Simulation summary

PBE0-D3(BJ)//ωB97X-D3(BJ) gives the reactant complex of the gas-phase oxidative addition Ir(acac)(CO) + HCl → IrH(acac)Cl(CO) (singlet; acac: acetylacetonate) (remark: not checked against measurements) a H_rel (298 K, separated reactants as zero) of -101.7 kJ mol⁻¹.

PBE0-D3(BJ)//ωB97X-D3(BJ) predicts that the product complex of the gas-phase protolysis Ni(CH2CHCH2)Cp + HI → NiCpI + CH3CHCH2 (singlet) (remark: not checked against measurements) has a H_rel (298 K, separated reactants as zero) of -127.6 kJ mol⁻¹.

PBE0-D3(BJ)//ωB97X-D3(BJ) predicts that the reactant complex of the gas-phase abstraction Ti(N(CH3)2)3Cp + H → Ti(CH3NCH2)(N(CH3)2)2Cp + H2 (doublet) (remark: not checked against measurements) has a H_rel (298 K, separated reactants as zero) of -0.8 kJ mol⁻¹.

PBE0-D3(BJ)//ωB97X-D3(BJ) gives the pre-reaction complex in the gas-phase reaction of HF with cyclo[NHSiH2NHSiH2] to give NH2SiH2NHSiH2F (singlet; second reactant: a molecular model of a silazane ring of two Si; surface modeled: silicon nitride) (remark: not checked against measurements; a structure keeps a stray imaginary mode) a H_rel (298 K, separated reactants as zero) of -36.0 kJ mol⁻¹.

ωB97M-V//ωB97X-D3(BJ) gives the product complex of the gas-phase reaction Hf(CH3O)3Cp + Si(OH)(NH2)3 → Hf(OSi(NH2)3)(CH3O)2Cp + CH3OH (singlet; second reactant: a molecular model of a silanol on nitride; surface modeled: silicon nitride) (remark: not checked against measurements) a H_rel (298 K, separated reactants as zero) of -81.6 kJ mol⁻¹.

PBE0-D3(BJ)//ωB97X-D3(BJ) (ωB97X-V for some structures) gives the reactant complex of the gas-phase oxidative addition MoCp(CO)(NO) + Si2H6 → Mo(SiH3)2Cp(CO)(NO) (singlet) (remark: not checked against measurements) a H_rel (298 K, separated reactants as zero) of -167.1 kJ mol⁻¹.

PW6B95-D3(BJ)//ωB97X-D3(BJ) gives the reactant complex (RC) for the ligand-exchange reaction SiHCl3 + Al(C2H5)3 → SiHCl2CH2CH3 + Al(C2H5)2Cl in the gas phase (singlet) (remark: not checked against measurements) a H_rel (298 K, separated reactants as zero) of -27.3 kJ mol⁻¹.

PW6B95-D3(BJ)//ωB97X-D3(BJ) predicts that the product complex of the gas-phase silylation Ru(acac)2(CO)2 + SiH4 → Ru(SiH3)(acac)(CO)2 + Hacac (singlet; Hacac: acetylacetone (enol), acac: acetylacetonate) (remark: not checked against measurements) has a H_rel (298 K, separated reactants as zero) of -26.4 kJ mol⁻¹.